reaction WBr5(g) + 5/2 H2(g) → W(s) + 5 HBr(g)
functional: ωB97M-V with measured sublimation enthalpies
remark: this method missed its lab check
reaction enthalpy at 298 K: -0.21 eV

the reaction Ti(N(CH3)2)2Cl2(g) + 4 SiH4(g) → TiSi2(s) + 2 CH3NCH2(g) + 2 SiH3Cl(g) + 6 H2(g)
functional: CCSD(T) with measured sublimation enthalpies and rev-vdW-DF2's formation energy of the solid
reaction enthalpy at 298 K: 1.87 eV